Simulation summary

[PBE0-D3(BJ)] gas-phase reaction TiCpH(OMe)2 → TiCp(OMe) + MeOH (remark: not checked against measurements; the saddle lies below the separated products; the products need a change of spin): ΔH‡_298K for a single step = 214.6 kJ mol⁻¹, activation entropy ΔS‡ at T = 298 K and p = 1 bar for a single step = 17 J/(mol K)
[ωB97M-V] gas-phase reaction Mo(OtBu)4 → Mo(OH)(OtBu)3 + Me2C=CH2 (remark: not checked against measurements; the functionals disagree widely; a ground state's spin is unsure; the program warned about an electronic state; the products need a change of spin): ΔH‡_298K for a single step = 230.8 kJ mol⁻¹, Δ‡G (one step, 298 K, 1 bar) = 229 kJ mol⁻¹, Δ‡G (one step, 500 K, 1 bar) = 227 kJ mol⁻¹, Δ‡G (one step, 700 K, 1 bar) = 226 kJ mol⁻¹, activation entropy ΔS‡ at T = 298 K and p = 1 bar for a single step = 7 J/(mol K)
[r2SCAN-D4//PBE0-D3(BJ)] the gas-phase reaction Al(N(CH3)2)2(Me-amd) → Al(CH3NC(CH2)NCH3)(N(CH3)2) + HN(CH3)2, Me-amd: N,N'-dimethylacetamidinate (remark: the same calculation in ωB97M-V missed its lab check on main-group barriers; the saddle lies below the separated products): activation enthalpy ΔH‡ at 298 K, one step = 157.2 kJ mol⁻¹
[PW6B95-D3(BJ)//ωB97X-D3(BJ)] the gas-phase reaction NH3 + SiF(OSiH3)3 → HF + Si(NH2)(OSiH3)3, second reactant: a molecular model of a fluoride; surface modeled: silica (remark: not checked against measurements): enthalpy of the singlet transition state relative to the separated reactants at 298 K = 88.2 kJ mol⁻¹
[r2SCAN-D4//PBE0-D3(BJ)] gas-phase reaction Y(Me-amd)3 + H2O → Y(OH)(Me-amd)2 + HMe-amd, Me-amd: N,N'-dimethylacetamidinato (remark: not checked against measurements; the saddle lies below the separated products; the reactants first form a complex; the barrier from the reactants' complex may be much higher): ΔH^‡ at 298 K for one step, referenced to isolated reactants = -69.8 kJ mol⁻¹
[PBE0-D3(BJ)//ωB97X-D3(BJ)] gas-phase abstraction Rh(Me-amd)(CO)2 + H → Rh(CH3NC(CH3)NCH2)(CO)2 + H2, Me-amd: N,N'-dimethylacetamidinate (remark: the same calculation in ωB97M-V missed its lab check on activation energies): 298 K activation enthalpy for the doublet channel measured from the separated-reactant asymptote = -3.5 kJ mol⁻¹
[ωB97M-V//PBE0-D3(BJ)] gas-phase reaction TaF4(OtBu) → TaF4(OH) + Me2C=CH2 (remark: not checked against measurements): ΔH‡_298K for a single step = 145.9 kJ mol⁻¹, Δ‡G (one step, 298 K, 1 bar) = 141 kJ mol⁻¹, Δ‡G (one step, 500 K, 1 bar) = 137 kJ mol⁻¹, Δ‡G (one step, 700 K, 1 bar) = 134 kJ mol⁻¹
[PBE0-D3(BJ)] the gas-phase reaction Si(nPr)(NMe2)3 → SiH(NMe2)3 + propene (remark: not checked against measurements): ΔH‡_298K for a single step = 330.5 kJ mol⁻¹, activation entropy ΔS‡ at T = 298 K and p = 1 bar for a single step = -21 J/(mol K)
[PBE0-D3(BJ)//ωB97X-D3(BJ)] homogeneous gas-phase protolytic reaction between MoOCl4 and H2O2 producing MoO(OOH)Cl3 and HCl (remark: the same calculation in ωB97M-V missed its lab check on activation energies): enthalpy of the singlet transition state relative to the separated reactants at 298 K = 17.7 kJ mol⁻¹
[optB88-vdW//PBE0-D3(BJ)] gas-phase reaction SiH3N(C(CH3)(NCH3))(CH3) → HMe-amd + SiH2, HMe-amd: N,N'-dimethylacetamidine (remark: the same calculation in ωB97M-V missed its lab check on main-group barriers; the saddle lies below the separated products): activation enthalpy ΔH‡ at 298 K, one step = 121.7 kJ mol⁻¹
[CCSD(T)//PBE0-D3(BJ)] gas-phase reaction CuEt → CuH + C2H4 (remark: not checked against measurements): ΔH‡_298K for a single step = 162.7 kJ mol⁻¹
[CCSD(T)//ωB97X-D3(BJ)] homogeneous gas-phase protolytic reaction between MoO2Br2 and HCOOH producing MoO2(HCOO)Br and HBr (remark: the same calculation in ωB97M-V missed its lab check on activation energies; its basis overbinds saddles with such heavy atoms, so the barrier is probably too low): enthalpy of the singlet transition state relative to the separated reactants at 298 K = 35.0 kJ mol⁻¹
[PBE0-D3(BJ)//ωB97X-D3(BJ)] homogeneous gas-phase protolytic reaction between ZrCl4 and CH3OH producing Zr(CH3O)Cl3 and HCl (remark: the same calculation in ωB97M-V missed its lab check on activation energies): enthalpy of the singlet transition state relative to the separated reactants at 298 K = -2.6 kJ mol⁻¹
[r2SCAN-D4//PBE0-D3(BJ)] gas-phase reaction Al(CH3CH(CH2)CH3)2(EtCp) → AlH(CH3CH(CH2)CH3)(EtCp) + CH3C(CH2)CH3 (remark: the same calculation in ωB97M-V missed its lab check on main-group barriers): activation enthalpy ΔH‡ at 298 K, one step = 118.1 kJ mol⁻¹
[PW6B95-D3(BJ)//ωB97X-D3(BJ)] gas-phase reaction MoOCl4 + C6H5OH → Mo(OC6H5)(OH)Cl4, second reactant: a molecular model of a phenolic hydroxyl; surface modeled: an oxidised carbon mask, or a resist (remark: not checked against measurements): enthalpy of the singlet transition state relative to the separated reactants at 298 K = 92.7 kJ mol⁻¹
[PBE0-D3(BJ)//ωB97X-D3(BJ)] gas-phase reaction Mo(cyclo[CH2CHCHCHCHCHCH])(CO)2 + B(OH)(OSiH3)2 → MoH(cyclo[CH2CHCHCHCHCHCH])(OB(OSiH3)2)(CO)2, second reactant: a molecular model of boron's hydroxyl; surface modeled: silica (remark: not checked against measurements): enthalpy of the singlet transition state relative to the separated reactants at 298 K = -1.9 kJ mol⁻¹
[ωB97M-V//PBE0-D3(BJ)] gas-phase reaction Ru(dmpd)2 → Ru(CH3C(CH2)CHC(CH2)CH2) + Hdmpd, Hdmpd: 2,4-dimethyl-1,3-pentadiene, dmpd: 2,4-dimethylpentadienyl (remark: this method missed its lab check on main-group barriers; the saddle lies below the separated products): activation enthalpy ΔH‡ at 298 K, one step = 270.1 kJ mol⁻¹
[PBE0-D3(BJ)] the gas-phase reaction Al(iPr-amd)(C2H5)2 → Al(CH3CH(CH3)NC(CH2)NCH(CH3)CH3)(C2H5) + C2H6, iPr-amd: N,N'-diisopropylacetamidinate (remark: the same calculation in ωB97M-V missed its lab check on main-group barriers): activation enthalpy ΔH‡ at 298 K, one step = 240.6 kJ mol⁻¹, one-step entropy of activation (298 K, 1 bar) = -32 J/(mol K)
[PBE0-D3(BJ)] gas-phase reaction Zn(OEt)2 + H2S → Zn(OEt)(SH) + EtOH (remark: not checked against measurements; the reactants first form a complex; the barrier from the reactants' complex may be much higher): ΔH^‡ at 298 K for one step, referenced to isolated reactants = -29.6 kJ mol⁻¹, activation entropy ΔS‡ at 298 K and 1 bar, elementary step, referenced to the isolated reactants = -152 J/(mol K)
[PBE0-D3(BJ)//ωB97X-D3(BJ)] gas-phase oxidative addition Mo(CH2CHCH2)Cp(CO) + HCl → MoH(CH2CHCH2)CpCl(CO) (remark: the same calculation in ωB97M-V missed its lab check on activation energies; part of the path wasn't followed, so the barrier may be higher): enthalpy of the singlet transition state relative to the separated reactants at 298 K = -49.5 kJ mol⁻¹
[ωB97M-V//PBE0-D3(BJ)] gas-phase reaction BH2I → BI + H2 (remark: this method missed its lab check on main-group barriers): activation enthalpy ΔH‡ at 298 K, one step = 360.6 kJ mol⁻¹
[PBE0-D3(BJ)//ωB97X-D3(BJ)] gas-phase oxidative addition MoHCp(CO)2 + NH3 → MoH2(NH2)Cp(CO)2 (remark: the same calculation in ωB97M-V missed its lab check on activation energies): enthalpy of the singlet transition state relative to the separated reactants at 298 K = 18.7 kJ mol⁻¹
[r2SCAN-D4//PBE0-D3(BJ)] gas-phase reaction Sn(OiPr)2 → SnH(OiPr) + Me2CO (remark: not checked against measurements; the saddle lies below the separated products): ΔH‡_298K for a single step = 94.9 kJ mol⁻¹
[ωB97M-V//ωB97X-D3(BJ)] the gas-phase protolysis Cu(Me-amd) + N2H4 → Cu(NH2NH) + HMe-amd, HMe-amd: N,N'-dimethylacetamidine, Me-amd: N,N'-dimethylacetamidinate (remark: this method missed its lab check on activation energies; the saddle lies below the separated products): enthalpy of the singlet transition state relative to the separated reactants at 298 K = -76.5 kJ mol⁻¹